CuCs4Ge2O7 [No. 2] was studied in r2SCAN+U, where its electron occupation of the 4p subshell per germanium atom equals 1.0, its band center ε_4p − E_VBM of occupied Ge states equals -4.03 eV, its electron occupation of the 2p subshell per oxygen atom equals 5.1 and its band center ε_2p − E_VBM of occupied O states equals -2.24 eV.